{"formula": "wurtzite AlN", "sg": "P63mc", "case": "Ti on Al's site next to Zn on Al's site, charge +1, spin 1/2, about Cs symmetry, nucleus: N with 4 Al at 1.89 to 1.90 Å, 2.93 Å from the atom with the most spin, mean of 2 alike", "xc": "HSE06", "¹⁴N HFC principal value Aii (lowest in magnitude) [MHz]": -0.04, "intermediate-magnitude principal value of the ¹⁴N hyperfine tensor [MHz]": -0.07, "¹⁴N hyperfine A-tensor eigenvalue with the largest absolute value [MHz]": 7.43, "core-polarization correction to the ¹⁴N Fermi-contact hyperfine coupling [MHz]": -2.38}
{"formula": "clean monoclinic ZrO2(-111) slab", "case": "O atom (bonded to C, and to Zr of the surface) of intact adsorbed acetone, areal coverage of 0.75 per square nanometer", "xc": "r²SCAN+rVV10", "remark": "a bond of the surface opens", "bond distance R(O–C) [Å]": 1.38, "d(O–Zr_surf) [Å]": 1.98, "z coordinate relative to the highest non-hydrogen atom of the slab without adsorbate [Å]": 0.7}
{"formula": "aqueous-phase Si–O bond scission by HF + H3O⁺ in the SiGe model cluster Si(GeH3)3-OH", "case": "3 more waters included explicitly, 1 mol dm⁻³ etchant with its components already associated, proceeds associatively", "xc": "ωB97M-V/C-PCM//B3LYP-D4", "remark": "this method missed its lab check; no saddle was found, so a constrained structure stands in for it", "Gibbs free energy change ΔG on going from the separated reactants to the second TS (Si–O scission) at 25 °C [kJ/mol]": 68.0}
{"formula": "amorphous In-Ga oxide (In:Ga = 1:2)", "case": "O atom (bonded to 3 Ga; 3.67 Å from the defect) at an O vacancy holding one H (charge +1; as H on metal; the missing O was bonded to 1 In and 3 Ga; nearest metals Ga at 1.9 Å, Ga at 1.9 Å, Ga at 2.2 Å, In at 2.3 Å and Ga at 3.4 Å)", "xc": "HSE06 on r²SCAN geometries", "remark": "such values missed their lab check; a learned potential made the glass", "¹⁷O quadrupolar coupling constant C_Q [MHz]": 4.60}
{"formula": "α-cristobalite SiO2(101) with a single-silanol density of 4.9 nm⁻²", "case": "band of the N-H stretch of hydrogen-bonded NH2 bonded to Mo (one mode per cell) at the reacting site after the step O-MoOCl3* + NH3 → O-MoOCl2(NH2)* + HCl (earlier: MoOCl4 binds at O-H and loses Cl as HCl), simulation cell of 1.6 nm²", "xc": "r²SCAN+rVV10", "remark": "not checked against measurements; the product may have lower forms", "absolute IR intensity A per cell (E-field perpendicular to the surface) [km/mol]": 75}
{"formula": "Ni substituting for Al at the Σ5 (310)[001] symmetric tilt grain boundary in θ-CuAl2", "case": "with 2.2 solute atoms per square nanometre", "xc": "PBEsol + Landauer transport", "remark": "the same calculation in r2SCAN missed its lab check on pure metals' clean boundaries; may include another fault beside the boundary; may not be converged", "added area-specific resistance vs. the undoped boundary [fΩ m²]": 0.115, "resistance–area product (RA) [fΩ m²]": 0.562, "electron reflection coefficient R (mean) [%]": 34.9, "areal Landauer conductance [×10¹⁵ S/m²]": 0.6218}
{"formula": "amorphous oxide of In and Zn in the atomic ratio 2:1", "case": "In atom (neighbours O at 2.05, 2.18, 2.19, 2.24 and 2.56 Å; H at 1.79 Å; nearest metal Zn at 3.02 Å; 1.79 Å from the defect) at an O vacancy holding two H (charge 0; as two H on metals; the missing O was bonded to 4 In; nearest metals In at 1.9 Å, In at 2.1 Å, In at 2.4 Å, In at 2.6 Å and In at 3.4 Å)", "xc": "r²SCAN", "remark": "not checked against measurements; a learned potential made the glass; with the core hole its sign may differ", "In 1s binding energy shift in the initial-state approximation, relative to the In mean in the pristine film [eV]": 0.11, "In 1s binding energy shift in the initial-state approximation, relative to the same atom without the defect [eV]": 0.06}
{"formula": "monoclinic hafnium dioxide", "case": "Ir(i), charge 0, spin 1/2, about C1 symmetry, nucleus: Ir with 4 O at 2.07 to 2.47 Å and 4 Hf at 2.51 to 2.83 Å, part of the defect and with the most spin", "xc": "PBEsol on HSE06 geometries", "remark": "transition-metal guests' couplings missed their lab check; this charge is never the stable one; the orbital term is left out, and may be large; the isotropic part lacks core polarization", "anisotropic ¹⁹³Ir hyperfine constant b (A∥ = a + 2b) [MHz]": -13.7}
{"formula": "in-plane Hf diffusion at the Ir(111)/TiN(111) coincidence interface (Ti-terminated TiN)", "case": "16:13 surface unit cells, twist angle 13.9°, in-plane strain in TiN of 0.8% and 0.8%", "xc": "PBEsol", "remark": "the same calculation in r2SCAN missed its lab check; an idealized interface; metastable, as the host can rebuild around the defect", "migration energy of the Hf–vacancy pair on Ir sites along [-101] [eV]": 2.78, "migration energy of the Hf–vacancy pair on Ir sites along [1-21] [eV]": 2.78}
{"formula": "elementary step AlI3* → AlI2* + I* on the Al/Ni-terminated NiAl(110) surface precovered by 1.2 iPr-dad nm⁻²", "case": "1.64 nm² cell, iPr-dad: 1,4-diisopropyl-1,4-diazabutadiene", "xc": "harmonic transition-state theory on RPBE//rev-vdW-DF2", "remark": "an adsorbed state may be short-lived; an earlier saddle may be higher; may be too fast, as any rise to the separated fragments isn't counted", "log10(k1/s⁻¹), forward step, T = 200 °C": 10.4, "log10(k1/s⁻¹), forward step, T = 300 °C": 10.7, "log10(k1/s⁻¹), forward step, T = 400 °C": 10.9}
{"formula": "thermal ALD of Ni2Al3 on Al-terminated Ni2Al3(10-11) from Ni(iPr-dad)2, then AlI3, then H2", "case": "doses: 10 Pa for 2 s then 100 Pa for 10 s then 100 Pa for 10 s, with 5 s purges, iPr-dad: 1,4-diisopropyl-1,4-diazabutadiene", "xc": "a mean-field microkinetic model on RPBE//rev-vdW-DF2 (worse than guessing on published processes)", "remark": "this model missed its lab check; the precursor already loosens a ligand as it lands; the model has no sink for the precursor's carbon, so any that stays limits growth; no growth of Ni2Al3; that may be false, as this functional puts deposition too far uphill; the amount may depend on the film's assumed reach", "net number of Al atoms deposited per unit area per cycle at 200 °C [atoms/nm²]": -0.028, "net number of Ni atoms deposited per unit area per cycle at 200 °C [atoms/nm²]": -0.0084}
{"formula": "SiH(CH3)3 + H2 → SiH2(CH3)2 + CH4 (gas-phase protonolysis)", "xc": "transition-state theory with Eckart tunneling on PBE0-D3(BJ)//ωB97X-D3(BJ)", "remark": "the same calculation in ωB97M-V missed its lab check on rates", "log₁₀ of the second-order rate constant (cm³ molecule⁻¹ s⁻¹) in the infinite-pressure limit at 100 °C": -49.8, "log₁₀ of the second-order rate constant (cm³ molecule⁻¹ s⁻¹) in the infinite-pressure limit at 200 °C": -42.1, "log₁₀ of the second-order rate constant (cm³ molecule⁻¹ s⁻¹) in the infinite-pressure limit at 300 °C": -36.9, "log₁₀ of the second-order rate constant (cm³ molecule⁻¹ s⁻¹) in the infinite-pressure limit at 400 °C": -33.2}
{"formula": "zinc-blende gallium monoarsenide", "sg": "F-43m, No. 216", "case": "v(As)–Be(Ga) pair, spin magnetic moments of 1 and 0 μB in charge states -1 and -2, respectively", "xc": "HISS", "remark": "one charge is never the lowest (negative U); the pair isn't bound at some charges; such values missed their lab check", "vertical optical ionization energy, electron to the conduction band, initial charge state -2 [eV]": 0.95, "vertical emission energy for radiative hole capture at charge state -2 [eV]": 0.77}
{"formula": "decomposition of adsorbed SiCl2N(C(CH3)(NCH3))(CH3) to adsorbed SiClN(C(CH3)(NCH3))(CH3) and adsorbed Cl over the Co/Si-terminated (110) surface of CoSi2", "xc": "rev-vdW-DF2", "remark": "not checked against measurements", "energy change of the surface reaction, each species adsorbed on its own [eV]": 0.06}
{"formula": "Ru in place of one Al atom 4.2 Å below the Al/Ru-terminated RuAl(110) surface", "xc": "BEEF-vdW on rescaled rev-vdW-DF2 geometries", "remark": "the same calculation in rev-vdW-DF2 missed its lab check on pure metals; magnetic, but relaxed without spin", "substitutional formation energy E_form (Ru supplied by solid ruthenium, Al removed to solid aluminum) [eV]": 2.20}
{"formula": "Si(100)-(2×1):H (one H per dimer atom)", "case": "reaction Si-H* + Ta(NMe2)5 → Si-NMe2* + TaH(NMe2)4 (ligand's swap with surface hydrogen), simulation cell of area 1.18 nm²", "xc": "transition-state theory on rev-vdW-DF2//r²SCAN+rVV10", "remark": "not checked against measurements", "log10(k/s⁻¹) from the adsorbed state at 100 °C": -4.5, "log10(k/s⁻¹) from the adsorbed state at 200 °C": -1.1, "log10(k/s⁻¹) from the adsorbed state at 300 °C": 1.1, "log10(k/s⁻¹) from the adsorbed state at 400 °C": 2.7}
{"formula": "reaction Ru(cymene)(tmm)* → Ru(CH2C(CH)CH2)(cymene)* + H* on Ru(0001) precovered with 7.5 CO per nm²", "case": "1.59 nm² cell, cymene: p-cymene, tmm: trimethylenemethane", "xc": "rev-vdW-DF2", "remark": "a lower path may have been missed", "C-H separation at the saddle point for the dissociating bond [Å]": 1.61, "magnitude of the imaginary frequency at the transition state in the rigid-slab approximation [1/cm]": 819, "net charge on the adsorbate at the saddle point (Bader partitioning) [e]": 0.33, "zero-point energy correction to the forward activation energy [eV]": -0.14}
{"formula": "Si substituting for Ni at the coincidence interface of NiAl(110) with Si-terminated 3C-SiC(111)", "case": "one solute atom per 1.16 nm², matched at 10:14 surface cells, rotated by 10.9°, SiC strained by 1.4% and -0.6%", "xc": "PBEsol", "remark": "the same calculation in r2SCAN missed its lab check; an idealized interface, with no sites tried inside the SiC; includes a transfer of charge that parted faces wouldn't have", "effect of solute on work of separation, per solute atom, Rice-Wang (positive = cohesion-enhancing, negative = embrittling), SiC-side fracture surface carrying the solute [eV]": -1.36}
{"formula": "clean NiSi(010) surface (indexed in Pnma with b as the shortest axis)", "case": "I atom (bonded to Ti, and to 2 Ni of the surface) of intact adsorbed TiI4, areal coverage of 0.89 per square nanometer", "xc": "PBEsol ΔSCF on r²SCAN+rVV10 geometries", "remark": "not checked against measurements; the thin slab distorts; the surface is metastable, as it has a lower form; partly dissociated, with a bond stretched by over 18%; at best metastable, as a reacted form is lower", "core-level I 3d5/2 binding-energy shift (relative to I bonded to Ti in gaseous titanium tetraiodide, after adding the adsorbate-free surface's work function) [eV]": -1.85}
{"formula": "Mo(110)/m-HfO2(010)/Mo(110) stack with an interstitial H", "case": "9.4×10¹³ defects/cm² in monoclinic HfO2, 7.6 Å from the electrode's outermost atomic layer at interface 1", "xc": "r²SCAN", "remark": "one site in one model", "stable charge state for EF at the electrode Fermi level [e]": -1, "Bader electrons gained by the electrode from the defect": -0.23, "Bader charge on H [e]": -0.52, "d_min of the H atom (bond to Hf) [Å]": 1.930}
{"formula": "HfO2:Sr,Mo (3.12 and 3.12 cat%, respectively) in the monoclinic P21/c phase", "case": "zero external stress, random alloy modelled by one Hf30SrMoO64 SQS", "xc": "r²SCAN+rVV10", "average effective coordination number of O": 3.3, "mean bond length at O sites [Å]": 2.121}
{"formula": "clean wurtzite ZnO(10-10)", "case": "ordered monolayer of the phosphonic acid C12H24F3O3P (R-PO(OH)2 → RPO3H* + H*, R = 12,12,12-trifluorododecyl, H* on a surface anion), areal density 3.98 nm⁻², 2-molecule supercell", "xc": "BEEF-vdW on rev-vdW-DF2 geometries", "remark": "this kind of calculation missed its lab check; such changes were mostly too negative; protons moved, so the layer isn't quite the equation's product", "vacuum level shift ΔE_vac on coating, excluding band bending [eV]": 0.89}
{"formula": "the reaction AlH(CH3)2* → Al(CH3)2* + H* on Al/Ir-terminated IrAl(110) precovered with 7.8 Cl per nm²", "case": "1.02 nm² cell", "xc": "rev-vdW-DF2", "remark": "this method missed its lab check on clean surfaces' barriers; the saddle has no imaginary mode on a rigid slab; the layer rearranges into a higher form than its reference, and a lower one may exist; the clean surface was searched harder than the layer; the saddle is mainly another motion than the bond's breaking; it binds differently on the clean surface; the clean surface's value is doubtful", "ΔETS relative to the clean surface (gas-phase reference for both) [eV]": 0.89}
{"formula": "the aqueous cleavage of the Si-O bond of SiF3-OSi(OH)3 (a cluster model of SiO2) by HF", "case": "6 further explicit waters, etchant at 1 mol/L, associative path", "xc": "ωB97M-V/C-PCM//B3LYP-D4", "remark": "this method missed its lab check", "ΔGRC relative to isolated reactants (T = 25 °C) [kJ/mol]": 17.4, "G_rel of the Si–F bond-forming, H-transfer transition state TS1 (25 °C, zero at separated reactants) [kJ/mol]": 36.4, "Gibbs free energy of the first intermediate (adduct) relative to the separated reactants at 25 °C [kJ/mol]": -1.6, "relative free energy of TS2 at 25 °C (Si-O bond formation, separated reactants taken as zero) [kJ/mol]": 17.3, "Gibbs free energy change from the separated reactants to the second intermediate, an adduct, at 25 °C [kJ/mol]": 3.0, "ΔG(TS3, H transfer) vs. separated reactants at 25 °C [kJ/mol]": 2.0}